formula, symmetry, case, functional, remark, result
uranyl metaborate, -, "Si incorporated on the B sublattice in a sheet, 1 in every 6 substituted", DFT (PBEsol), -, total spin moment per cell 1 μ_B; maximum site-projected spin moment 0.247 μ_B
Au2 Pd1 Sn3, No. 167, "Ga incorporated on the Sn sublattice, with 16.7% gallium", DFT (r2SCAN), -, electronic DOS in a window of about ±0.4 eV centered on the Fermi energy 0.347 states/eV per atom
Al2 Ni2 Se5, No. 164, "sheet, 2L", hybrid DFT (HSE06), not the ground state; doubtful, calculated band gap E_g 0.00 eV
Mg5 Pd1 Zn2, No. 69, "Ag incorporated on the Pd sublattice, 1 in every 4 substituted", DFT (PBEsol), -, average distance from the dopant site to its 10 nearest neighbors 2.957 Å; change in cell volume per atom 1.169 %
Sn5Ge6Si5, P1, "As substituting for Ge (site 5 of 6), 1 in 12", DFT (r2SCAN), -, calculated occupied-unoccupied gap 0.000 eV
rhombohedral lithium niobate, No. 161, "H incorporated on the Li sublattice, 1 in every 14 substituted", hybrid DFT (HSE06), doubtful: it includes the strain energy of another functional's geometry, substitution energy E_sub 2.33 eV
H1 O2 Rb1 S1, No. 12, "neutral Rb monovacancy (10-fold site), 40-site supercell", BEEF-vdW, -, total spin moment per cell 1 μ_B; maximum site-projected spin moment 0.273 μ_B
Cu1 Y3, No. 123, -, DFT (LDA), -, electronic DOS in a window of about ±0.2 eV centered on the Fermi energy 1.372 states/eV per atom; average Fermi velocity 2.411 10⁵ m/s